Within DFT-LDA, tetragonal V₄Ti₄C₃N (space group I4mm, #107) is found to have a calculated energy band gap of 0.00 eV.

Within DFT-LDA, rhombohedral SnPb₃Se₃Te (space group R3m, #160) (remark: doubtful: it includes the strain energy of another functional's geometry) is found to have a ΔEf of -0.44 eV/atom.

Within r²SCAN, monoclinic ZrMgNa₂S₄ (space group P2/m, #10) (on the lattice of Na2MgZrSe4) (remark: without LO-TO splitting) is found to have a top zone-centre optical mode of 301 cm⁻¹.

Within GGA-PBEsol, orthorhombic Ba₃SSe₂ (space group Immm, #71) is found to have an isotropic aggregate VS of 2.224 km s⁻¹ and a Debye temperature ΘD from the average sound velocity of 226.8 K.

rhombohedral Zn₃CdSeTe₃ (space group R3m, #160) (at 8 GPa) was studied in HSE, where its calculated minimum vertical band gap equals 2.236 eV.

orthorhombic Pd₂NiIr₃Sc₆ (space group Cmmm, #65) was studied in HSE, where its volume equals 16.9 Å3/atom.

orthorhombic Zn₂Pt₄ScYSr₂ (space group C222, #21) was studied in GGA-PBEsol, where its volume equals 21.4 Å3/atom.

hexagonal In₂As (space group P6₃/mmc, #194) was studied in r²SCAN (remark: doubtful), where its density of states within about 0.2 eV of the Fermi energy equals 0.327 states/eV per atom.

hexagonal RuTiGe (space group P6₃/mmc, #194) was studied in SCAN+rVV10, where its ΔEf equals -0.69 eV/atom.

Within HSE, hexagonal AlAuLa (space group P6̄2m, #189) is found to have a density of states within about 0.2 eV of the Fermi energy of 0.364 states/eV per atom.

tetragonal Ni₃V₂ (space group I4/mmm, #139) was studied in PET-OMat-S (machine-learned potential), where its volume equals 11.6 Å3/atom.

orthorhombic RuW₃ (space group Immm, #71) was studied in HSE, where its lowest q = 0 optical phonon frequency ν_opt (minus sign if imaginary) equals 109.5 cm⁻¹.

Within GGA-PBEsol, D03 Fe₃Ge (-2.4% uniaxial strain along [111]) is found to have a lowest q = 0 optical phonon frequency ν_opt (minus sign if imaginary) of 218.7 cm⁻¹.

monoclinic La₄C₄S₃O (space group Cm, #8) was studied in r2SCAN+D3(BJ), where its average high-frequency dielectric constant equals 5.326 and its n∞ (orientational average) equals 2.308.

orthorhombic AlGa₂InPN₃ (space group Pmm2, #25) was studied in r²SCAN, where its mass per unit volume equals 5.180 g/cc, its mean NN distance equals 1.994 angstrom, its a equals 3.418 angstrom, its unit cell dimension b equals 6.796 angstrom, its c equals 4.889 angstrom and its mean nearest-neighbour (NN) distance of nitrogen for a coordination number of 4 equals 2.041 angstrom.

Within r2SCAN+SOC, tetragonal IrRuW₂ (space group I4/mmm, #139) is found to have a density of states within about 0.2 eV of the Fermi energy of 0.740 states/eV per atom and an avg. Fermi velocity vF of 5.862 10⁵ m/s.